Computed values

Q: What does r²SCAN+rVV10 give for W3AlC2 in P63/mmc, no. 194?
A: The mean density of states in a window of roughly ±0.4 eV centred on EF is 0.641 states/eV per atom.